formula & symmetry & case & theory & remark & result \\
\hline
tetragonal (P42/nmc) Hf0.5Zr0.5O2 with La on 12.5% of the cation sites and F on 6.25% of the anion sites & - & stress-free, one quasi-random Hf14Zr14La4O60F4 cell & r2SCAN+rVV10 & not checked against measurements; the tetragonal cell is distorted, and is tetragonal only on average & average ion-clamped dielectric constant ε$_{∞}$ 4.70 \\
amorphous In-Zn mixed oxide with a molar In-to-Zn ratio of 1:5 & - & O atom (neighbours Zn at 1.94 Å (which has 4 O), Zn at 1.95 Å (4 O), Zn at 2.02 Å (4 O), In at 2.23 Å (6 O); 3.99 Å from the defect) at an O vacancy (charge 0; the missing O was bonded to 2 In and 2 Zn; nearest metals In at 1.2 Å, Zn at 2.0 Å, In at 2.5 Å, Zn at 2.7 Å and Zn at 3.6 Å), 1 eV broadening, energy scale calibrated to ZnO's measured peak & r2SCAN with a full core hole & such values missed their lab check; a learned potential made the glass & O K-edge absorption onset at a cross section of 0.25 Mb 532.14 eV; absorption-weighted mean photon energy ⟨E⟩ at the O K edge from 528 to 548 eV 538.47 eV; O K-edge XANES peak energy (peak 1 of 3) 534.8 eV; energy position of oxygen K-edge XANES peak 2 of 3 537.3 eV; E$_{peak}$ (O K-edge absorption, peak 3 of 3) 544.5 eV \\
hafnon (hafnium silicate) & - & complex formed by a F-on-O substitution and an Y-on-Hf substitution (FO–YHf), charge +1, spin 1/2, about Cs symmetry, nucleus: Hf with 8 O at 2.04 to 2.27 Å, 2.27 Å from the atom with the most spin & r2SCAN on HSE06 geometries & the isotropic part lacks core polarization & ¹⁷⁷Hf Fermi contact hyperfine interaction -7.95 MHz; ¹⁷⁷Hf dipolar HFC A$_{dip}$ (A∥ = A$_{iso}$ + 2A_dip) -0.37 MHz \\
hexagonal gallium nitride & - & complex formed by a Li-on-Ga substitution and a Be interstitial ($\mathrm{Li_{Ga}}$–$\mathrm{Be_{i}}$), net spin 1 μB at charge +1 and 0 μB at charge 0 & r2SCAN & it has rearranged away from the named sites; the same atoms are lower as another defect; one charge would lose its carrier to a band; depends on the cell's size; such values missed their lab check & 1D effective phonon energy ħΩ, charge +1, +1/0 CCD 19 meV; Franck–Condon relaxation energy in charge state 0 after a vertical transition from charge state +1 0.26 eV; dimensionless Huang–Rhys coupling constant S for the defect relaxing in charge state 0 from its charge +1 geometry 5.0; 1D effective phonon energy ħΩ, charge 0, +1/0 CCD 35 meV; emission bandwidth at 0 K for electron capture by a center of charge +1 0.34 eV \\
amorphous In-Ga-Zn oxide (In:Ga:Zn = 3:1:2) & - & O atom (neighbours Ga at 1.92 Å (which has 5 O), Zn at 2.07 Å (4 O), In at 2.12 Å (4 O), Zn at 2.25 Å (5 O); 3.31 Å from the defect) at an O vacancy (charge 0; the missing O was bonded to 3 In; nearest metals In at 1.9 Å, In at 1.9 Å, In at 2.3 Å, Zn at 3.5 Å and Zn at 3.5 Å) & HSE06 on r2SCAN geometries & such values missed their lab check; a learned potential made the glass; the sign means little, as η is near 1 & ¹⁷O quadrupolar coupling constant C_Q 3.51 MHz; η (EFG) 0.90 \\
atomic N adsorbate on the Al-terminated NiAl (100) facet & - & 1.5 N atoms/nm², most stable site & rev-vdW-DF2 & - & h_N above the clean-surface top atomic plane 0.56 Å; distance between N and the closest Al atom 2.01 Å; distance between N and the closest Ni atom 2.20 Å; q$_{Bader}$(N) -2.25 e \\
the reaction chd* → cyclo[CH2CHCHCHCHCH]* + H* on Mo(110) precovered with 2.3 acac per nm² & - & 1.75 nm² cell, acac: acetylacetonate, chd: 1,3-cyclohexadiene & harmonic transition-state theory on RPBE//rev-vdW-DF2 & the layer has a lower arrangement that the search missed; any barrier to entering the layer is left out; may be too fast, as any rise to the separated fragments isn't counted & log10 of the unblocked reaction probability per gas-surface encounter at 300 °C (no blocking by the layer) -15.5 \\
Co & Fm-3m & Zr on Co's site & RPBE & this method missed its lab check & principal value of the isotropic elastic dipole tensor, P (positive = expansive) 11.8 eV \\
BeO (beryllium oxide) & P6$_{3}$mc, #186 & wurtzite structure, in tension along [2-1-10], other stresses relaxed & r2SCAN & past the first instability in r2SCAN & lateral strain normal to both the tensile axis and [0001] at 22.5% elongation -6.3 %; lateral strain normal to both the tensile axis and [0001] at 25% elongation -7.1 %; lateral strain normal to both the tensile axis and [0001] at 27.5% elongation -8.0 %; lateral strain normal to both the tensile axis and [0001] at 30% elongation -9.0 %; lateral strain normal to both the tensile axis and [0001] at 32.5% elongation -10.1 % \\
Ga$_{2}$O$_{3}$ in the amorphous phase & - & Ga atom (with a share of the trapped electrons; neighbours O at 1.85, 1.93 and 1.99 Å; nearest metal Ga at 2.47 Å; 1.46 Å from the defect) at an O vacancy with one H 2.4 Å away (charge -1; as H on metal; the missing O was bonded to 4 Ga; the metals nearest to the vacant site are Ga at 1.2 Å, Ga at 1.5 Å, Ga at 3.2 Å, Ga at 3.4 Å and Ga at 3.4 Å) & r2SCAN ΔSCF & not checked against measurements; a learned potential made the glass; metals trap two of the electrons; without the cell's charged background, about 0.2 eV higher per unit of positive charge & XPS chemical shift ΔE$_{b}$ of the Ga 2p level relative to its mean in the defect-free film -0.12 eV \\
clean Ta(110) surface after uptake of 4.3 O atoms/nm² & - & reaction O(g) → O(surface), 0.92 nm² cell & rev-vdW-DF2//r2SCAN+rVV10 & r2SCAN+rVV10 missed its lab check & coverage-averaged reaction energy, 0 → this coverage -8.17 eV \\
gas-phase reaction W(C6H6)2 → W(C6H6) + C6H6 & - & - & a collision-limit estimate on PBE0-D3(BJ) & not checked against measurements; a ground state's spin is unsure & log10 of the upper-bound first-order rate constant (s⁻¹) in the high-pressure limit at 200 °C -23.2 \\
Si(001)(2×1)-H & - & band of the scissor of BH2 bonded to two Si (one mode per cell) at the reacting site after the step BH3(g) + H* → BH2* + H2(g) (at a surface Si atom), 2.4 nm² cell & r2SCAN+rVV10 & not checked against measurements; other bonds also changed, which the equation doesn't show; the product may have lower forms & IR intensity per cell with the field normal to the surface 4.6 km/mol \\
adsorbed RuF4 on Al/Ru-terminated RuAl(110) & - & - & r2SCAN+rVV10//rev-vdW-DF2 & the same calculation in rev-vdW-DF2 missed its lab check on binding energies; the energy of spin polarization is rev-vdW-DF2's; some starts fell apart, so it may be short-lived; the slab's lower magnetic state isn't used & adsorption free energy in the harmonic approximation at 200 °C and 10 Pa -3.63 eV; adsorption free energy in the harmonic approximation at 300 °C and 10 Pa -3.33 eV; adsorption free energy in the harmonic approximation at 400 °C and 10 Pa -3.04 eV \\
organosilicate glass (SiCOH) with CH2 as a quarter of its bridges (modelled as Si32C16O48H32) & - & reaction Si-C + HBr → Si-Br + H-C of one molecule with one Si-C bond, at one 1.85 Å bond picked as typical, with the attacked Si bonded to 2 O and 2 C, and the leaving C to 2 H and 2 Si at angles of 109°, 109° and 110° to the bond & PBE0-D3(BJ) on r2SCAN+rVV10 geometries & not checked against measurements; the glass is a bond-switching model & insertion energy of the intact molecule from the gas phase to a site beside the bond in the empty glass 0.20 eV \\
pristine (111) facet of Al & - & ordered monolayer of the thiol C11H25NS (R-SH → RS* + ½ H2, R = 11-aminoundecyl), 4.84 molecules per nm², 1 per cell & rev-vdW-DF2 & this kind of calculation missed its lab check & z$_{max}$(molecules) − z$_{max}$(uncoated surface), excluding H atoms 14.9 Å \\
t-phase HfO$_{2}$ (P42/nmc) with 6.25% Na (cation-site basis) and 4.69% compensating O vacancies (O-site basis) & - & stress-free, one quasi-random Hf30Na2O61 cell & r2SCAN & the same calculation in r2SCAN+rVV10 missed its lab check; the tetragonal cell is distorted, and is tetragonal only on average & mean strain-clamped static permittivity, electronic plus ionic 27.9; lowest principal clamped static permittivity ε^S 23.6; median principal value of the static relative permittivity tensor, constant strain 25.0; ε$_{max}$^S (static, largest principal value) 35.1 \\
amorphous indium gallium zinc oxide with an atomic ratio of In:Ga:Zn = 1:3:6 & - & O atom (of a hydroxyl; neighbours Ga at 1.96 Å (which has 5 O), Zn at 2.00 Å (4 O); H at 0.976 Å; 0.98 Å from the defect) at interstitial H (charge +1; as a hydroxyl; nearest metals Ga at 2.4 Å, Zn at 2.6 Å, Zn at 2.6 Å, Ga at 2.8 Å and Zn at 3.1 Å), 1 eV broadening, energy scale calibrated to ZnO's measured peak & LAK with a full core hole on r2SCAN geometries & such values missed their lab check; a learned potential made the glass & O K-edge absorption onset at a cross section of 0.25 Mb 533.60 eV; absorption-weighted mean photon energy ⟨E⟩ at the O K edge from 528 to 548 eV 539.45 eV; O K-edge XANES peak energy (peak 1 of 3) 535.8 eV; energy position of oxygen K-edge XANES peak 2 of 3 538.7 eV; E$_{peak}$ (O K-edge absorption, peak 3 of 3) 542.2 eV \\
a-InGaZnO$_{4}$ (cooling rate 3 K/ps) & - & Zn atom (bonded to 4 O at 1.92 to 2.04 Å), defect-free, quenched sample 6 & r2SCAN & such values missed their lab check; a learned potential made the glass & ⁶⁷Zn quadrupole coupling C_Q (eQV_zz/h) 16.9 MHz; η (EFG) 0.12 \\
gaseous Ir(C2H4)(CO) & - & name: carbonyl(ethylene)iridium & binary-encounter-Bethe (BEB) theory on G0W0 levels//ωB97X-D3(BJ) & not checked against measurements & electron-impact ionisation rate coefficient for Maxwellian electrons at kT = 2 eV 1.1e-15 m³/s; electron-impact ionisation rate coefficient for Maxwellian electrons at kT = 3 eV 6.2e-15 m³/s; electron-impact ionisation rate coefficient for Maxwellian electrons at kT = 5 eV 3.1e-14 m³/s; electron-impact ionisation rate coefficient for Maxwellian electrons at kT = 10 eV 1.3e-13 m³/s \\
α-cristobalite SiO2(101) with 4.9 single silanols per nm² & - & O atom (in C4H13N2O3Si; bonded to H and O; accepting an H bond from O, donating an H bond to O) of the adsorbed product of the step O-SiH(NMe2)2* + O3 → O-SiH(NMe2)(NMeCH2-OOOH)* (earlier: SiH(NMe2)3 binds at O-H and loses NMe2 as HNMe2), coverage 0.61 per nm² & PBEsol ΔSCF on r2SCAN+rVV10 geometries & not checked against measurements; the product may have lower forms; less sure, as electrons probably drifted into a level that the hole pulls down & chemical shift ΔE$_{b}$ of the oxygen 1s binding energy relative to oxygen bonded to oxygen in O$_{3}$ vapour -2.45 eV \\
a free-standing (100) film of 8 cation layers cut from tetragonal (P42/nmc) Hf0.5Zr0.5O2 & - & indexed on a 3.6 × 3.6 × 5.2 Å cell, Hf and Zr in alternate planes, 1×2 cell, bare & r2SCAN+rVV10 & not checked against measurements; it may have no barrier to the lower form; only metastable & mean bond distance from O to its 2 nearest-neighbor cations at the surface where the vacuum level is lower 2.04 Å; average Bader charge of O bonded to 2 cations at the surface with the lower vacuum level -1.25 e; mean bond distance from O to its 3 nearest-neighbor cations at the surface where the vacuum level is lower 2.16 Å; average Bader charge of O bonded to 3 cations at the surface with the lower vacuum level -1.31 e \\
one In adatom at the triangular-microfaceted B step of the Rh(111) surface & - & - & transition-state theory on PBEsol & the same calculation in r2SCAN+rVV10 missed its lab check on barriers; the prefactor is assumed, and may be tenfold off & step-edge exchange rate per path for adatom descent at 25 °C 1.2 s⁻¹; step-edge exchange rate per path for adatom descent at 100 °C 320 s⁻¹; step-edge exchange rate per path for adatom descent at 250 °C 180000 s⁻¹; step-edge exchange rate per path for adatom descent at 400 °C 6e+06 s⁻¹ \\
InP(110) slab, initially bare, with F surface coverage of 20.4 atoms per square nanometre & - & removal of one surface atom as InF3(g), 1.47 nm² cell & RPBE//r2SCAN+rVV10 & not checked against measurements; a rebuilt layer, which a real surface needn't reach; an upper bound & E$_{removal}$ (easiest site found, any ligands from the surface) 1.66 eV \\